DFT results

formula  space group  case  functional  Poisson's ratio (Hill average)  longitudinal speed of sound in a polycrystal [km/s]  transverse speed of sound in a polycrystal [km/s]  elastic Debye temperature [K]
elpasolite Cs2NaLuBr6  Fm-3m, no. 225  -  PBEsol  0.272  2.621  1.466  149.1
ZrRh2  Fd-3m  -  PBEsol  0.301  5.940  3.170  417.9
Y3AlO (yttrium aluminum oxide)  Pm-3m, no. 221  -  HSE06  0.248  5.698  3.297  395.4
Ti4BN3  Pm-3m, no. 221  -  LDA  0.222  10.15  6.068  945.1
TiIrRuCu  Pmmm  -  PBEsol  0.308  5.644  2.971  416.9
M'-LuTaO4  P2/c, no. 13  -  PET-OMAD-S (machine-learned potential)  0.307  4.573  2.415  346.6
NaBaAs  F-43m  -  vdW-DF-C09  0.351  3.288  1.575  162.9
Ti7Ge (titanium germanide)  Pm-3, no. 200  -  r2SCAN  0.381  5.565  2.438  320.7
MnFe3 intermetallic  Pm-3n, no. 223  -  SevenNet-l3i5 (machine-learned potential)  0.288  6.455  3.523  521.2
La3SnO (lanthanum tin oxide)  Pm-3m, no. 221  -  PBEsol  0.283  4.209  2.316  263.4
zincblende MgSe  -  external pressure of 1.5 GPa  LDA  0.382  4.692  2.051  237.0
Mo3Ni intermetallic  Cmmm, no. 65  -  PBEsol  0.338  6.237  3.086  426.9